DFT results

crystal; case; method; remark; quadrupole coupling C_Q of ¹⁷O [MHz]
amorphous multicomponent oxide with In, Ga and Zn cations in a mole ratio of 1:1:2; "O atom (bonded to 1 In, 1 Ga and 3 Zn; to 1 Ga and 3 Zn without the defect; 3.08 Å from the defect) at an O vacancy (charge +2; the missing O was bonded to 2 Ga and 1 Zn; nearest metals Ga at 1.7 Å, Zn at 1.9 Å, Ga at 1.9 Å, Zn at 3.3 Å and In at 3.3 Å)"; LAK on r2SCAN geometries; "such values missed their lab check; a learned potential made the glass; the structure isn't a minimum in HSE06; includes a lasting rearrangement of the glass"; 1.69
amorphous multicomponent oxide with In, Ga and Zn cations in a mole ratio of 2:1:2; "O atom (bonded to 2 In and 1 Zn; 2.84 Å from the defect) at an O vacancy (charge 0; the missing O was bonded to 3 In and 1 Ga; nearest metals Ga at 1.8 Å, In at 2.0 Å, In at 2.4 Å, In at 2.5 Å and Ga at 3.5 Å)"; LAK on r2SCAN geometries; "such values missed their lab check; a learned potential made the glass"; 5.46